Computed values

Crystal; Symmetry; Functional; Static permittivity
tetragonal HfGeO4; I-4m2, no. 119; r2SCAN meta-GGA; 12
LiBO2; Cc; DFT (PBEsol); 5
orthorhombic Ca4MgTe5; Immm, no. 71; DFT (PBEsol); 20
monoclinic MgAsPN4; Cc, no. 9; DFT (PBEsol); 10